an isolated pair of neutral Sn and Pt atoms, lowest electronic state found, relative to the separate atoms by scalar-relativistic Hartree-Fock (remark: not checked against measurements) => interaction energy (0.9 Å apart) 498.8 eV, interaction energy (1 Å apart) 317.8 eV